Computed values

Within r²SCAN, a (11-20)-oriented surface of CaAlSiH [P3m1] (4.1 Å thick film) is found to have an electron affinity of 3.4 eV.

The (11-20) surface of Ti2RhC [R-3m] (8.9 Å film) was studied in HSE12, where its work function equals 3.5 eV.